DFT results

According to HSEsol, CsRb3Se12 [P1] (remark: doubtful: it includes the strain energy of another functional's geometry) has an energy of mixing from CsSe3 and RbSe3 in the P-1 structure of 1.982 meV/atom.